According to LAK on r2SCAN geometries, an In atom (bonded to 6 O; 3.98 Å from the defect) at two interstitial H from a split H2 (charge 0; as one H on metal and a hydroxyl; the metals nearest to either H are Zn at 1.8 Å, In at 2.0 Å, Zn at 2.5 Å, In at 2.6 Å and In at 2.6 Å) in a-In-Zn-O (cation ratio In:Zn = 2:1) (remark: such values missed their lab check, which had only other elements; a learned potential made the glass; the sign means little, as η is near 1) has a ¹¹⁵In C_Q of -156 MHz.

According to LAK on r2SCAN geometries, an In atom (bonded to 5 O; to 6 O without the defect; 2.33 Å from the defect) at an O vacancy (charge +2; the missing O was bonded to 3 In and 1 Zn; nearest metals In at 2.3 Å, In at 2.3 Å, Zn at 2.5 Å, In at 2.5 Å and Ga at 3.4 Å) in amorphous InGaZnO_x (In/Ga/Zn molar ratio 3/2/1) (remark: such values missed their lab check, which had only other elements; a learned potential made the glass; includes a lasting rearrangement of the glass) has a ¹¹⁵In C_Q of 154 MHz.

At the r2SCAN with semicore states level, an In atom (bonded to 6 O at 2.12 to 2.41 Å) in amorphous In2O3 (defect-free, quenched sample 6) (remark: such values missed their lab check, which had only other elements; a learned potential made the glass) shows a ¹¹⁵In C_Q of 142 MHz.

According to LAK on r2SCAN geometries, an In atom (bonded to 6 O; 3.08 Å from the defect) at an O vacancy with one H 2.2 Å away (charge -1; as H on metal; the missing O was bonded to 1 In, 1 Ga and 2 Zn; the metals nearest to the vacant site are Ga at 1.7 Å, Zn at 1.8 Å, Zn at 2.3 Å, In at 2.4 Å and Zn at 2.9 Å) in amorphous InGaZnO4 (cooled at 3 K/ps) (remark: such values missed their lab check, which had only other elements; a learned potential made the glass; metals trap two of the electrons, and in HSE06 such forms are almost never as stable as charge +1) has a ¹¹⁵In C_Q of 102 MHz.

At the HSE06 on r2SCAN geometries level, an In atom (neighbours O at 2.13, 2.16, 2.19, 2.25 and 2.27 Å; H at 1.92 Å; nearest metal Zn at 3.20 Å; 1.92 Å from the defect) at an O vacancy holding two H (charge +2; as one H on metal and a hydroxyl; the missing O was bonded to 3 In and 1 Zn; nearest metals In at 2.1 Å, In at 2.1 Å, Zn at 2.5 Å, In at 2.6 Å and Zn at 3.2 Å) in amorphous InGaZnO_x (In/Ga/Zn molar ratio 2/1/3) (remark: such values missed their lab check, which had only other elements; a learned potential made the glass) shows a ¹¹⁵In C_Q of 208 MHz and an electric field gradient asymmetry parameter of 0.21.

According to HSE06 on r2SCAN geometries, an In atom (with a share of the trapped electrons; neighbours O at 2.07, 2.25, 2.27 and 2.30 Å; nearest metal In at 2.75 Å; 1.87 Å from the defect) at an O vacancy with one H 2.5 Å away (charge -1; as H on metal; the missing O was bonded to 3 In; the metals nearest to the vacant site are In at 1.6 Å, In at 1.9 Å, In at 2.2 Å, Ga at 3.2 Å and In at 3.5 Å) in a-In-Ga-O (cation ratio In:Ga = 1:1) (remark: such values missed their lab check, which had only other elements; a learned potential made the glass; metals trap two of the electrons, and in HSE06 such forms are almost never as stable as charge +1) has a ¹¹⁵In C_Q of -410 MHz and an electric field gradient asymmetry parameter of 0.51.

At the r2SCAN with semicore states level, an In atom (bonded to 6 O at 2.10 to 2.45 Å) in a-In-Ga-O (cation ratio In:Ga = 2:1) (quenched, defect-free, sample ID 7) (remark: such values missed their lab check, which had only other elements; a learned potential made the glass) shows a ¹¹⁵In C_Q of 261 MHz.

At the DFT (r2SCAN) level, an In atom (bonded to 4 O and 1 H; to 6 O without the defect; 1.77 Å from the defect) at an O vacancy holding one H (charge -1; as H on metal; the missing O was bonded to 3 In and 2 Zn; nearest metals In at 1.8 Å, Zn at 2.1 Å, In at 2.3 Å, In at 2.8 Å and Zn at 2.9 Å) in a-In-Zn-O (cation ratio In:Zn = 1:2) (remark: such values missed their lab check, which had only other elements; a learned potential made the glass; it may ionize in a larger cell; metals trap two of the electrons, and in HSE06 such forms are almost never as stable as charge +1) shows a ¹¹⁵In C_Q of -390 MHz and an electric field gradient asymmetry parameter of 0.84.

At the LAK on r2SCAN geometries level, an In atom (bonded to 6 O at 2.15 to 2.35 Å) in a-In-Zn-O (cation ratio In:Zn = 5:1) (quenched, defect-free, sample ID 3) (remark: such values missed their lab check, which had only other elements; a learned potential made the glass) shows a ¹¹⁵In C_Q of 107 MHz.

According to HSE06 on r2SCAN geometries, an In atom (neighbours O at 2.05, 2.08, 2.09 and 2.22 Å; H at 2.02 Å; nearest metal Zn at 3.15 Å; 2.02 Å from the defect) at an O vacancy holding one H (charge +1; as H on metal; the missing O was bonded to 4 In; nearest metals In at 2.1 Å, In at 2.3 Å, In at 2.3 Å, In at 2.5 Å and In at 3.1 Å) in amorphous InGaZnO_x (In/Ga/Zn molar ratio 3/1/1) (remark: such values missed their lab check, which had only other elements; a learned potential made the glass) has a ¹¹⁵In C_Q of -218 MHz and an electric field gradient asymmetry parameter of 0.33.

According to LAK on r2SCAN geometries, an In atom (bonded to 6 O at 2.10 to 2.25 Å) in amorphous InGaZnO_x (In/Ga/Zn molar ratio 1/4/1) (quenched, defect-free, sample ID 4) (remark: such values missed their lab check, which had only other elements; a learned potential made the glass) has a ¹¹⁵In C_Q of -59 MHz.

According to r2SCAN with semicore states, an In atom (bonded to 6 O at 2.10 to 2.22 Å) in a-In-Ga-O (cation ratio In:Ga = 3:1) (quenched, defect-free, sample ID 8) (remark: such values missed their lab check, which had only other elements; a learned potential made the glass) has a ¹¹⁵In C_Q of 156 MHz.

At the DFT (r2SCAN) level, an In atom (bonded to 5 O and 1 H; to 6 O without the defect; 2.03 Å from the defect) at an O vacancy holding one H (charge -1; as H on metal; the missing O was bonded to 4 In; nearest metals In at 1.8 Å, In at 1.9 Å, In at 2.1 Å, In at 2.8 Å and Ga at 3.7 Å) in amorphous InGaZnO_x (In/Ga/Zn molar ratio 5/1/3) (remark: such values missed their lab check, which had only other elements; a learned potential made the glass; it may ionize in a larger cell; metals trap two of the electrons, and in HSE06 such forms are almost never as stable as charge +1) shows a ¹¹⁵In C_Q of -160 MHz and an electric field gradient asymmetry parameter of 0.51.

According to LAK on r2SCAN geometries, an In atom (bonded to 6 O; 3.93 Å from the defect) at an O vacancy holding one H (charge +1; as H on metal; the missing O was bonded to 2 In, 1 Ga and 1 Zn; nearest metals Ga at 2.1 Å, In at 2.2 Å, Zn at 2.3 Å, In at 2.9 Å and Ga at 3.5 Å) in amorphous InGaZnO_x (In/Ga/Zn molar ratio 2/3/1) (remark: such values missed their lab check, which had only other elements; a learned potential made the glass) has a ¹¹⁵In C_Q of -156 MHz.

According to HSE06 on r2SCAN geometries, an In atom (bonded to 5 O; to 6 O without the defect; 2.81 Å from the defect) at an O vacancy holding two H (charge +2; as one H on metal and a hydroxyl; the missing O was bonded to 3 In and 1 Ga; nearest metals Ga at 1.8 Å, In at 2.2 Å, In at 2.5 Å, In at 2.8 Å and In at 3.6 Å) in amorphous InGaZnO_x (In/Ga/Zn molar ratio 10/1/1) (remark: such values missed their lab check, which had only other elements; a learned potential made the glass; includes a lasting rearrangement of the glass) has a ¹¹⁵In C_Q of 278 MHz.

According to LAK on r2SCAN geometries, an In atom (bonded to 6 O; 2.90 Å from the defect) at an O vacancy holding two H (charge +2; as one H on metal and a hydroxyl; the missing O was bonded to 2 In and 2 Zn; nearest metals Zn at 1.9 Å, In at 2.2 Å, In at 2.5 Å, Zn at 2.6 Å and Ga at 3.3 Å) in amorphous InGaZnO_x (In/Ga/Zn molar ratio 1/1/2) (remark: such values missed their lab check, which had only other elements; a learned potential made the glass) has a ¹¹⁵In C_Q of 226 MHz.